DFT results

Q: What does r2SCAN+rVV10 give for a neutral Pb-on-Ti antisite defect in O9Pb3SnTi2 [Pmm2] (30 atoms per supercell)?
A: The computed largest Eg near the Fermi energy is 2.381 eV and the computed HOMO-LUMO gap is 2.381 eV.

Task: estimate the PBE0 result for Se at the Te position (site 3 of 3) in MgTe3Zn2 [Cc] (1 out of 18).
Answer: computed largest Eg near the Fermi energy 3.080 eV and computed HOMO-LUMO gap 3.080 eV